DFT results

amorphous In-Zn oxide (In:Zn = 5:1), H atom (of a hydroxyl; nearest O at 0.973 and 2.41 Å; its O has In at 2.24 Å (which has 6 O), In at 2.30 Å (6 O), In at 2.32 Å (5 O)) at interstitial H (charge -1; as a hydroxyl; nearest metals In at 2.6 Å, In at 3.0 Å, In at 3.0 Å, In at 3.3 Å and In at 3.3 Å) by r2SCAN (remark: such values missed their lab check, which had only other elements; a learned potential made the glass; the structure isn't a minimum in HSE06; it may ionize in a larger cell; metals trap two of the electrons, and in HSE06 such forms are almost never as stable as charge +1; includes a lasting rearrangement of the glass) -> ²H quadrupole coupling constant C_Q 0.279 MHz, EFG asymmetry parameter η 0.01
amorphous ternary oxide containing gallium and zinc in a mole ratio of 2 to 1, H atom (neighbours Ga at 1.56 Å (which has 3 O), Ga at 2.04 Å (4 O); nearest O at 2.35 and 2.44 Å) at interstitial H (charge -1; as H on metal; nearest metals Ga at 1.6 Å, Ga at 2.0 Å, Ga at 2.5 Å, Ga at 3.1 Å and Zn at 3.4 Å) by LAK on r2SCAN geometries (remark: such values missed their lab check, which had only other elements; a learned potential made the glass; usually not the lowest form at this charge) -> ²H quadrupole coupling constant C_Q 0.092 MHz, EFG asymmetry parameter η 0.10
amorphous InGaZnO_x (In/Ga/Zn molar ratio 3/2/1), H atom (neighbours Zn at 1.64 Å (which has 3 O), Ga at 1.72 Å (4 O); nearest O at 2.50 and 2.55 Å) at an O vacancy holding one H (charge +1; as H on metal; the missing O was bonded to 1 In, 1 Ga and 1 Zn; nearest metals Ga at 1.8 Å, Zn at 1.9 Å, In at 2.3 Å, Ga at 3.2 Å and Ga at 3.5 Å) by HSE06 on r2SCAN geometries (remark: such values missed their lab check, which had only other elements; a learned potential made the glass) -> ²H quadrupole coupling constant C_Q 0.087 MHz, EFG asymmetry parameter η 0.12
amorphous ternary oxide containing indium and gallium in a mole ratio of 2 to 1, H atom (neighbours In at 1.79 Å (which has 4 O), In at 2.27 Å (6 O); nearest O at 2.51 and 2.53 Å) at interstitial H (charge -1; as H on metal; nearest metals In at 1.8 Å, In at 2.3 Å, Ga at 2.5 Å, In at 3.2 Å and Ga at 3.5 Å) by HSE06 on r2SCAN geometries (remark: such values missed their lab check, which had only other elements; a learned potential made the glass; usually not the lowest form at this charge) -> ²H quadrupole coupling constant C_Q 0.046 MHz, EFG asymmetry parameter η 0.33